Crystal  Symmetry  Case  Method  Remark  Formation energy with Fermi level at valence band top (charge +3) [eV]
3C-SiC  F-43m  Au on C's site, in the growth that favours it most, with chemical potentials relative to the elements of -0.02 eV for Au and -0.59 eV for C  r2SCAN with HSE06 band edges  not converged with the cell's size; an unsure finite-size correction; not checked against measurements  1.44